Simulation summary

Formula; Case; Theory; Remark; Transition level above valence band of amorphous In3GaZn2O8 (+3/+2) [eV]
substitutional carbon (C_O) near the interface in an amorphous Al₂O₃-on-In₃GaZn₂O₈ stack, both layers amorphous; 0.3 Å into the a-Al₂O₃ from interface 1; DFT-r2SCAN; "one site in one model; a metastable level in HSE06; includes a wider rearrangement of the stack; the same calculation in HSE06 missed its lab check"; 1.09